First-principles data

Within HSE06, Hf on Ga's site near the interface of amorphous HfO2 on amorphous InGa3Zn2O8 (1.4 Å into the amorphous InGa3Zn2O8 from interface 1, at a site bonded to 5 O) (remark: one site in one model; shallow levels aren't counted; includes a wider rearrangement of the stack) is found to have a stable charge across the gap of amorphous InGa3Zn2O8 of 1 e.